Q: What does PBEsol give for orthorhombic Ni$_4$PdPtFe$_2$ (Pmmm, No. 47) (+1% biaxial strain in the (001) plane)?
A: The unit-cell parameter a is 3.647 Å, the b is 3.663 Å, the cell length c is 7.167 Å, the ρ$_{calc}$ is 11.24 g/cc, the ⟨d$_{NN}$⟩ is 2.555 Å and the shortest Fe nearest-neighbour distance is 2.552 Å.